Computed values

With r2SCAN+rVV10, we obtain for (benzene)(1,3-cyclohexadiene)ruthenium adsorbed on a full inhibitor layer of bis(dimethylamino)dimethylsilane (bound by SiMe2(NMe2)2 → SiC6H17N2* + ½ H2; 1.9 per nm²), less one molecule per cell, on clean (0001) surface of ruthenium (slab cell with a surface area of 1.57 nm²) a shortest distance from the molecule's C to the surface's Ru of 2.14 angstrom, a minimum adsorbate–surface Ru–Ru distance of 2.39 angstrom, a vertical position of the precursor's Ru atom relative to the topmost non-hydrogen atom of the unperturbed layer, positive above of -2.7 angstrom and a Bader net charge of the adsorbate of -0.71 e.